Simulation summary

When OsBa₂H₆ [No. 225] is calculated with DFT-PBE, the crystallographic density Dx is 5.93 g/cm3, the energy relative to competing phases is -189 meV per atom and the cohesive energy is 3.40 eV atom⁻¹.
When Ni₂CaB [No. 180] is calculated with DFT-PBE, the cell volume per atom is 13.6 Å3/atom.